DFT results

At the DFT (r2SCAN) level, a Zn atom (bonded to 5 O; 2.32 Å from the defect) at an O vacancy (charge +2; the missing O was bonded to 3 Ga and 1 Zn; nearest metals Ga at 2.1 Å, Zn at 2.3 Å, Ga at 2.4 Å, Ga at 2.4 Å and Ga at 3.1 Å) in InGaZnO4 (amorphous, low density, 5.53 g/cm³) (remark: such values missed their lab check; a learned potential made the glass; the sign means little, as η is near 1) shows a ⁶⁷Zn quadrupolar coupling constant C_Q of 27.0 MHz and an EFG tensor asymmetry of 0.93.